First-principles data

Ta2N (space group No. 162), W_{i} diffusion | PBEsol on r2SCAN geometries (remark: not checked against measurements; a lower, disordered structure isn't counted) | migration barrier (within the (001) plane) 0.93 eV | migration barrier (in all three dimensions) 1.20 eV | solution energy at the highest saddle (against bulk W) 9.93 eV
homogeneous gas reaction in which Rh(CH2CHCH2)(CO)2 oxidatively adds CH3CH2I to afford Rh(CH2CHCH2)(C2H5)I(CO)2 | PBE0-D3(BJ)//ωB97X-D3(BJ) (remark: the same calculation in ωB97M-V missed its lab check on transition metals' reaction enthalpies) | reaction enthalpy at 298 K -13.5 kJ/mol